wurtzite GaN with Be on 8.33% of the cation sites and Si on 8.33% of the cation sites (stress-free, one quasi-random Ga40Be4Si4N48 cell, lowest unconstrained path found for polarization reversal in 48 formula units) was studied in HSE06 on r2SCAN+rVV10 geometries (remark: not checked against measurements), where its ferroelectric switching barrier equals 95.9 meV per formula unit.
Within r2SCAN+rVV10, wurtzite AlN with Be on 16.7% of the cation sites and Zr on 16.7% of the cation sites (stress-free, one quasi-random Al32Be8Zr8N48 cell, uniform polarization reversal through the layered hexagonal structure) (remark: not checked against measurements) is found to have a ferroelectric switching barrier of 169.6 meV per formula unit, an energy of the switched state referenced to the as-built state, dopants staying on the same sites of -3.7 meV per formula unit and a P_sp (half the switching charge along c) of 118.4 μC/cm².
Ba/Nb co-substituted Pca2₁ Hf0.5Zr0.5O2 (Ba on 6.25% of cation sites, Nb on 12.5% of cation sites) (stress-free, one Hf13Zr13Nb4Ba2O64 SQS, homogeneous ferroelectric reversal along the tetragonal-mediated path) was studied in r2SCAN (remark: not checked against measurements), where its ferroelectric switching barrier equals 32.7 meV per formula unit, its energy of the switched state referenced to the as-built state, dopants staying on the same sites equals -24.4 meV per formula unit and its P_sp (half the switching charge along c) equals 48.9 μC/cm².
Within r2SCAN+rVV10, wz-ZnO with Ge and compensating vacancies on 4.17% and 4.17% of the cation lattice sites, respectively (zero stress, single Zn44Ge2O48 SQS, lowest-energy unconstrained switching path found, 48 f.u. reversed) (remark: not checked against measurements) is found to have a ferroelectric switching barrier of 42.1 meV per formula unit.
beryllium- and tin-codoped wurtzite AlN, with 4.17% and 4.17% of cation sites occupied, respectively (zero stress, single Al44Be2Sn2N48 SQS, lowest-energy unconstrained switching path found, 48 f.u. reversed) was studied in r2SCAN+rVV10 (remark: not checked against measurements), where its ferroelectric switching barrier equals 90.4 meV per formula unit.
Within HSE06 on r2SCAN+rVV10 geometries, polar orthorhombic (Pca21) ZrO2 with Ga on 6.25% of the cation sites and compensating vacancies on 1.56% of the O sites ((001) film at -2% biaxial strain, one quasi-random Zr30Ga2O63 cell, uniform polarization reversal through the tetragonal structure) (remark: not checked against measurements) is found to have a ferroelectric switching barrier of 42.4 meV per formula unit.
Nd-doped polar orthorhombic HfO2 (Pca2₁) with Nd on 6.25% of cation sites and charge-compensating vacancies on 1.56% of O sites ((001) film, 0% biaxial strain, Hf30Nd2O63 SQS cell, homogeneous polarization switching via the tetragonal phase) was studied in r2SCAN (remark: not checked against measurements; the tetragonal structure is distorted), where its ferroelectric switching barrier equals 64.4 meV per formula unit, its energy of the switched state referenced to the as-built state, dopants staying on the same sites equals 34.5 meV per formula unit and its P_sp (half the switching charge along c) equals 46.5 μC/cm².
polar orthorhombic (Pca21) ZrO2 with uncompensated vacancies on 1.56% of the O sites ((111) film at 0% biaxial strain, Zr32O63 cell, uniform polarization reversal with the polar and spacer layers swapping roles) was studied in r2SCAN (remark: not checked against measurements), where its ferroelectric switching barrier equals 40.1 meV per formula unit, its energy of the switched state referenced to the as-built state, dopants staying on the same sites equals 7.9 meV per formula unit and its P_sp (half the switching charge along c) equals 52.4 μC/cm².
Y/V co-substituted Pca2₁ ZrO2 (Y on 3.12% of cation sites, V on 3.12% of cation sites) (zero stress, single Zr30YVO64 SQS, lowest-energy unconstrained switching path found, 32 f.u. reversed) was studied in HSE06 on r2SCAN+rVV10 geometries (remark: not checked against measurements), where its ferroelectric switching barrier equals 15.7 meV per formula unit.
Hf0.75Zr0.25O2 (Pca2₁) doped with Si at 6.25% of the cation sublattice (zero stress, single Hf23Zr7Si2O64 SQS, lowest-energy unconstrained switching path found, 32 f.u. reversed) was studied in r2SCAN+rVV10 (remark: not checked against measurements; the path passes a structure below both polar states), where its ferroelectric switching barrier equals 4.2 meV per formula unit.
Tm-doped polar orthorhombic Hf0.5Zr0.5O2 (Pca2₁) with Tm on 6.25% of cation sites and charge-compensating vacancies on 1.56% of O sites (stress-free, single Hf15Zr15Tm2O63 special quasirandom structure, collective polarization reversal through the Pbcm intermediate with oxygen crossing the cation planes) was studied in r2SCAN (remark: not checked against measurements), where its ferroelectric switching barrier equals 160.3 meV per formula unit, its energy of the switched state referenced to the as-built state, dopants staying on the same sites equals 3.4 meV per formula unit and its P_sp (half the switching charge along c) equals 67.6 μC/cm².
Within HSE06 on r2SCAN+rVV10 geometries, Ca/Nb co-substituted Pca2₁ ZrO2 (Ca on 6.25% of cation sites, Nb on 12.5% of cation sites) (zero stress, single Zr26Nb4Ca2O64 SQS, lowest-energy unconstrained switching path found, 32 f.u. reversed) (remark: not checked against measurements) is found to have a ferroelectric switching barrier of 18.7 meV per formula unit.
Within PBEsol, polar orthorhombic (Pca21) Hf0.5Zr0.5O2 with Al on 6.25% of the cation sites and Cl on 3.12% of the anion sites (stress-free, one quasi-random Hf15Zr15Al2O62Cl2 cell, uniform polarization reversal with the polar and spacer layers swapping roles) (remark: not checked against measurements) is found to have a ferroelectric switching barrier of 38.4 meV per formula unit, an energy of the switched state referenced to the as-built state, dopants staying on the same sites of 29.7 meV per formula unit and a P_sp (half the switching charge along c) of 37.2 μC/cm².
Within r2SCAN, Y-doped polar orthorhombic HfO2 (Pca2₁) with Y on 12.5% of cation sites and charge-compensating vacancies on 3.12% of O sites ((001) film, -2% biaxial strain, Hf28Y4O62 SQS cell, homogeneous polarization switching via the tetragonal phase) (remark: not checked against measurements) is found to have a ferroelectric switching barrier of 44.2 meV per formula unit, an energy of the switched state referenced to the as-built state, dopants staying on the same sites of 38.6 meV per formula unit and a P_sp (half the switching charge along c) of 40.6 μC/cm².
Within r2SCAN+rVV10, wurtzite-structure AlN with 8.33% of its cation sites occupied by Y ((0001) film under -3% biaxial strain, one quasirandom Al44Y4N48 supercell, lowest of the unconstrained polarization-reversal paths found, 48 f.u. reversed) (remark: not checked against measurements) is found to have a ferroelectric switching barrier of 75.8 meV per formula unit.
cation–anion codoped Pca2₁ ZrO2 (Al on 3.12% of cation sites, Cl on 1.56% of anion sites) (zero stress, single Zr31AlO63Cl SQS, lowest-energy unconstrained switching path found, 32 f.u. reversed) was studied in PBEsol (remark: not checked against measurements), where its ferroelectric switching barrier equals 33.8 meV per formula unit.
Within HSE06 on r2SCAN+rVV10 geometries, lithium- and hafnium-codoped wurtzite GaN, with 4.17% and 8.33% of cation sites occupied, respectively (cell relaxed to zero stress, single Ga42Hf4Li2N48 SQS, all units switched together via the layered hexagonal phase) (remark: not checked against measurements) is found to have a ferroelectric switching barrier of 368.8 meV per formula unit.
Within HSE06 on r2SCAN+rVV10 geometries, magnesium- and hafnium-codoped wurtzite AlN, with 16.7% and 16.7% of cation sites occupied, respectively (uniform switching path through layered-hexagonal, (0001) film, ε_biax = -3%, one quasirandom Al32Mg8Hf8N48 cell) (remark: not checked against measurements) is found to have a ferroelectric switching barrier of 482.6 meV per formula unit.
wurtzite-structure BeO with 8.33% of its cation sites occupied by Zn (zero stress, single Be44Zn4O48 SQS, lowest-energy unconstrained switching path found, 48 f.u. reversed) was studied in r2SCAN+rVV10 (remark: not checked against measurements), where its ferroelectric switching barrier equals 54.2 meV per formula unit.
Within r2SCAN, wurtzite-structure ZnO with 25% of its cation sites occupied by Be (uniform switching path through layered-hexagonal, (0001) film, ε_biax = +1%, one quasirandom Zn36Be12O48 cell) (remark: not checked against measurements) is found to have a ferroelectric switching barrier of 198.8 meV per formula unit, an energy of the switched state referenced to the as-built state, dopants staying on the same sites of -2.8 meV per formula unit and a P_sp (half the switching charge along c) of 88.1 μC/cm².
Within LDA, Ag-doped polar orthorhombic HfO2 (Pca2₁) with Ag on 6.25% of cation sites and charge-compensating vacancies on 4.69% of O sites (stress-free, single Hf30Ag2O61 special quasirandom structure, collective polarization reversal through the Pbcm intermediate with oxygen crossing the cation planes) (remark: not checked against measurements) is found to have a ferroelectric switching barrier of 176.6 meV per formula unit, an energy of the switched state referenced to the as-built state, dopants staying on the same sites of 16.1 meV per formula unit and a P_sp (half the switching charge along c) of 65.2 μC/cm².
the polar orthorhombic Pca21 phase of ZrO2 codoped with nitrogen on 1.56% and fluorine on 1.56% of the anion sites (stress-free Zr32O62NF supercell, lowest-barrier unconstrained polarization reversal pathway found in 32 f.u.) was studied in PBEsol (remark: not checked against measurements; its saddle is one of uniform reversal), where its ferroelectric switching barrier equals 40.5 meV per formula unit.
La/P co-substituted Pca2₁ Hf0.5Zr0.5O2 (La on 6.25% of cation sites, P on 6.25% of cation sites) (zero stress, single Hf14Zr14La2P2O64 SQS cell, homogeneous polarization switching with polar and spacer layers interchanged) was studied in LDA (remark: not checked against measurements; the polar phase is strongly distorted; a more distorted form of the stress-free polar phase is lower), where its ferroelectric switching barrier equals 27.0 meV per formula unit, its energy of the switched state referenced to the as-built state, dopants staying on the same sites equals 18.2 meV per formula unit and its P_sp (half the switching charge along c) equals 44.5 μC/cm².
Within PBEsol, Y-doped polar orthorhombic HfO2 (Pca2₁) with Y on 6.25% of cation sites and charge-compensating vacancies on 1.56% of O sites ((111) layer under equibiaxial strain of +3%, one Hf30Y2O63 special quasi-random cell, domain-wall-free switching through Pbcm with oxygen displaced across the cation layers) (remark: not checked against measurements) is found to have a ferroelectric switching barrier of 182.4 meV per formula unit, an energy of the switched state referenced to the as-built state, dopants staying on the same sites of -4.7 meV per formula unit and a P_sp (half the switching charge along c) of 74.1 μC/cm².
Within PBEsol, La-doped polar orthorhombic ZrO2 (Pca2₁) with La on 6.25% of cation sites and charge-compensating vacancies on 1.56% of O sites ((111) layer under equibiaxial strain of +1%, one Zr30La2O63 special quasi-random cell, domain-wall-free switching through Pbcm with oxygen displaced across the cation layers) (remark: not checked against measurements) is found to have a ferroelectric switching barrier of 130.9 meV per formula unit, an energy of the switched state referenced to the as-built state, dopants staying on the same sites of 1.7 meV per formula unit and a P_sp (half the switching charge along c) of 67.3 μC/cm².
the polar orthorhombic Pca21 phase of Hf0.5Zr0.5O2 codoped with nitrogen on 1.56% and fluorine on 1.56% of the anion sites (zero stress, single Hf16Zr16O62NF SQS, lowest-energy unconstrained switching path found, 32 f.u. reversed) was studied in PBEsol (remark: not checked against measurements), where its ferroelectric switching barrier equals 54.8 meV per formula unit.
HfO2 (Pca2₁) doped with Ti at 6.25% of the cation sublattice ((001) film under +1% biaxial strain, one quasirandom Hf30Ti2O64 supercell, lowest of the unconstrained polarization-reversal paths found, 32 f.u. reversed) was studied in PBEsol (remark: not checked against measurements; the path passes a structure below both polar states; the saddle is unconfirmed), where its ferroelectric switching barrier equals 12.7 meV per formula unit.
Within HSE06 on r2SCAN+rVV10 geometries, wurtzite AlN alloyed with Hf at 2.08% of the metal sites and C at 2.08% of the non-metal sites (zero stress, single Al47HfCN47 SQS, lowest-energy unconstrained switching path found, 48 f.u. reversed) (remark: not checked against measurements) is found to have a ferroelectric switching barrier of 82.8 meV per formula unit.
Zn-doped polar orthorhombic Hf0.5Zr0.5O2 (Pca2₁) with Zn on 3.12% of cation sites and charge-compensating vacancies on 1.56% of O sites ((001) layer under equibiaxial strain of -2%, one Zr16Hf15ZnO63 special quasi-random cell, domain-wall-free switching through Pbcm with oxygen displaced across the cation layers) was studied in HSE06 on r2SCAN+rVV10 geometries (remark: not checked against measurements), where its ferroelectric switching barrier equals 147.4 meV per formula unit.
Mg/Nb co-substituted Pca2₁ Hf0.5Zr0.5O2 (Mg on 6.25% of cation sites, Nb on 12.5% of cation sites) (stress-free, one Hf13Zr13Nb4Mg2O64 SQS, homogeneous ferroelectric reversal along the tetragonal-mediated path) was studied in LDA (remark: not checked against measurements; the tetragonal structure is distorted), where its ferroelectric switching barrier equals 50.8 meV per formula unit, its energy of the switched state referenced to the as-built state, dopants staying on the same sites equals -7.8 meV per formula unit and its P_sp (half the switching charge along c) equals 56.3 μC/cm².
polar orthorhombic (Pca21) ZrO2 with N on 3.12% of the anion sites and compensating vacancies on 1.56% of the O sites ((001) film at 0% biaxial strain, Zr32O61N2 cell, uniform polarization reversal with oxygen crossing the cation planes, through Pbcm) was studied in r2SCAN+rVV10 (remark: not checked against measurements), where its ferroelectric switching barrier equals 149.6 meV per formula unit, its energy of the switched state referenced to the as-built state, dopants staying on the same sites equals 18.6 meV per formula unit and its P_sp (half the switching charge along c) equals 66.5 μC/cm².
Within r2SCAN, polar orthorhombic (Pca21) HfO2 with Ho on 12.5% of the cation sites and compensating vacancies on 3.12% of the O sites (stress-free, one quasi-random Hf28Ho4O62 cell, uniform polarization reversal through the tetragonal structure) (remark: not checked against measurements) is found to have a ferroelectric switching barrier of 42.7 meV per formula unit, an energy of the switched state referenced to the as-built state, dopants staying on the same sites of 36.1 meV per formula unit and a P_sp (half the switching charge along c) of 37.0 μC/cm².